Simulation summary

NbOI$_2$-structured monolayer NbOBr$_2$ (under +2% uniaxial strain along the halogen-bridged direction, M–O chain axis clamped, relaxed from polar starting geometry) was studied in r2SCAN (remark: the same calculation in r2SCAN+rVV10 missed its lab check), where its polar displacement of the metal sublattice along the M–O chain axis equals 0.128 Å.